Calculated properties

* Y2W2O7 in R3m, rhombohedral: Boltzmann equation in r²SCAN coherence fraction κC/(κP + κC) at 300 K from r2SCAN BTE calculations 35.98 %, mean relative phonon linewidth at 300 K (BTE, r2SCAN) 6.18 %
* Zn3BeTe4 in P-43m, cubic: Boltzmann equation in r²SCAN+rVV10 ratio of maximum to minimum directional lattice thermal conductivity at 300 K from the Boltzmann transport equation with the r2SCAN functional 1.00, r2SCAN BTE phonon thermal conductivity κph in the direction of poorest heat conduction at 300 K 16.46 W/(m K), mean relative phonon linewidth at 300 K (dispersion-corrected r2SCAN) 0.7 %, BTE-calculated mean phonon thermal conductivity κph at 300 K using the r²SCAN functional 16.46 W/(m K)
* CuZn3InS5 in P1, triclinic: r2SCAN crystallographic density Dx 4.39 g cm⁻³, energy above the lowest-energy combination of other phases 11 meV atom⁻¹, cohesive energy of the solid 3.38 eV atom⁻¹
* SbSe2 in C2/m, monoclinic: phonons at Γ and the response to a field (r²SCAN+rVV10) static dielectric constant used in AMSET 121.6, effective POP energy 18 meV
* Cu2ZnSiSe2S2 in C2, monoclinic: r2SCAN electron-phonon coupling strength calculated with r2SCAN at a hole concentration of 0.05 per atom 0.215, ω_log (r2SCAN, 0.05 holes/atom) 16.1 meV, anisotropic Tc at a doping of 0.05 holes per atom (r2SCAN) 0.0 K, r2SCAN Tc for p-type doping of 0.05 holes per atom 0.0 K
* stannite Cu2HgGeTe4 in I-42m, tetragonal: HSEsol calculated band gap 0.40 eV
* Co5Cu in Amm2, orthorhombic: r2SCAN site magnetic moment (max.) 1.93 μB, net magnetization 1.61 T, absolute spin polarisation at the Fermi level 61 %, energy by which FM order is favored over the best competing order 68 meV per magnetic atom
* ZnSc2S4 in Fd-3m, (310) surface: r²SCAN+rVV10 surface energy σ 0.90 J m-2
* RbGdW2O8 in C2/c, monoclinic: r²SCAN+U crystallographic density Dx 7.51 g cm⁻³, energy above the lowest-energy combination of other phases -42 meV atom⁻¹
* SrCeO3 (strontium cerate) in Pnma, orthorhombic: PBEsol static relative permittivity 26.7
* chalcopyrite copper gallium telluride in I-42d, tetragonal: r2SCAN phonon thermal conductivity κph in the direction where it is highest, from the Boltzmann equation with r2SCAN at 300 K 11.88 W/(m K)
* Ca3PbS4 in R-3m, rhombohedral: r²SCAN+rVV10 Fröhlich polaron coupling constant αe of conduction-band electrons 2.06, electron Fröhlich polaron binding energy E_pol 69.3 meV, Fröhlich polaron mass for electrons 0.959 m_0, Fröhlich αh 1.89, binding energy of the large hole polaron 62.33 meV, large-polaron mass m_pol (holes) 0.760 m_0
* TlTiSbO6 in P312: r2SCAN phonon thermal conductivity κph in the direction where it is highest, from the Boltzmann equation with r2SCAN at 300 K 6.66 W/(m K)
* Pd2GaTe in P21/c, monoclinic: r2SCAN shear modulus μ 31 GPa, elastic modulus 84 GPa
* PN5S3F2 in R3m, rhombohedral: at 0 K, r²SCAN+rVV10 maximum rij^S 24.02 pm/V, largest n³r at constant strain 133.0 pm/V, maximum clamped electro-optic figure of merit n³r/ε (ε along the field) 27.58 pm/V
* BaMg5Au3 in Cmcm, orthorhombic: r2SCAN magnetic moment 0.00 μ_B/atom